Calculated properties

When a neutral vacant platinum site (11-fold site) in PbPt5Si (P4/mmm, No. 123) (vs. pure elements, 28 atoms/cell) is calculated with DFT-LDA (remark: doubtful: it includes the strain energy of another functional's geometry), the formation energy is 1.37 eV.
We ran SevenNet-l3i5 (machine-learned potential) on the neutral oxygen self-interstitial in SrBaGeO4 (P2_1/m, No. 11) (vs. pure elements, 28 atoms/cell) and found that its formation energy is 0.78 eV.
When a neutral monovacancy (site 1 of 4) in sulphur (S) (P2_12_12_1, No. 19) (vs. pure elements, 32 atoms/cell) is calculated with DFT-LDA (remark: doubtful: it includes the strain energy of another functional's geometry), the formation energy is 0.44 eV.
We ran hybrid DFT (HSE06) on the neutral indium self-interstitial in AlInAg6 (R-3, No. 148) (vs. pure elements, 32 atoms/cell) (remark: doubtful: it includes the strain energy of another functional's geometry) and found that its formation energy is 0.17 eV.
When a neutral vacant vanadium site (next to 6 N) in VNb2CN2 (P3m1, No. 156) (vs. pure elements, 48 atoms/cell) is calculated with DFT (r2SCAN), the formation energy is 2.34 eV.
We ran DFT (PBEsol) on a neutral Cu-on-Al antisite (14-fold site) in YbCu4Al8 (Immm) (26-atom cell, from the pure elements) (remark: doubtful: it relaxed to a cell whose proportions differ from the given one's by over 8%) and found that its formation energy is -0.11 eV.
We ran hybrid DFT (HSE06) on a neutral vacant zinc site (next to 1 Au, 1 Sr and 12 Zn) in Zn11AuSr (P-1, No. 2) (vs. pure elements, 26 atoms/cell) (remark: doubtful: it includes the strain energy of another functional's geometry) and found that its formation energy is 0.82 eV.
When a neutral hydrogen interstitial defect in NbHf4CN4 (R3m, No. 160) (vs. pure elements, 30 atoms/cell) is calculated with DFT-LDA (remark: doubtful: it includes the strain energy of another functional's geometry), the formation energy is 1.01 eV.
We ran hybrid DFT (HSE06) on a neutral vacant tellurium site (site 4 of 6) in CsSiTe3 (Cc, No. 9) (vs. pure elements, 40 atoms/cell) (remark: doubtful: it includes the strain energy of another functional's geometry) and found that its formation energy is 1.35 eV.
When a neutral vacant silicon site in calcium silicofluoride (CaSiF6) (R-3, No. 148) (vs. pure elements, 32 atoms/cell) is calculated with MACE-MPA-0 (machine-learned potential), the formation energy is 19.63 eV.
When a neutral vacant iridium site in AuIr2Te4 (Fd-3m, No. 227) (vs. pure elements, 56 atoms/cell) is calculated with hybrid DFT (HSE06) (remark: doubtful: it includes the strain energy of another functional's geometry), the formation energy is 3.01 eV.
We ran hybrid DFT (HSE06) on a neutral Al vacancy in V3Al (Cmmm) (36-atom cell, Al-rich) (remark: doubtful: it includes the strain energy of another functional's geometry) and found that its formation energy is 2.02 eV.
When a neutral vacant cesium site (site 2 of 3) in RbCs3Te2 (P-4m2, No. 115) (vs. pure elements, 24 atoms/cell) is calculated with r2SCAN+D4, the formation energy is 2.87 eV.
We ran r2SCAN+D3(BJ) on a neutral vacant aluminum site in Al2Ga3InAs6 (P1, No. 1) (vs. pure elements, 36 atoms/cell) and found that its formation energy is 4.35 eV.
When a neutral W vacancy (site 1 of 5) in W5Mo3 (Pmm2) (32-atom cell, W-rich) is calculated with hybrid DFT (HSE06) (remark: doubtful: it includes the strain energy of another functional's geometry), the formation energy is 4.11 eV.
We ran DFT (r2SCAN) on a neutral vacant mercury site (site 4 of 5) in Hg5CdSTe5 (Cm, No. 8) (vs. pure elements, 36 atoms/cell) and found that its formation energy is 1.56 eV.